Simulation summary

[DFT (PBEsol)] C8Ta7V (P-1), neutral Ta vacancy (site 4 of 4), supercell of 32 atoms: electronic density of states near the Fermi level (within about 0.4 eV) = 0.333 states/eV per atom